Simulation summary

PrLaI6 (Amm2, orthorhombic) by r²SCAN+rVV10 shifted to the HSE06 gap (remark: 4f levels left out) => onset of direct absorption at 1 per μm 3.30 eV, theoretical onset above band gap 0.73 eV, onset of direct absorption at 10 per μm 3.67 eV, direct absorption at 589 nm 0.00 per μm, efficiency of an ideal solar cell 0.5 μm thick by direct absorption 3.1 %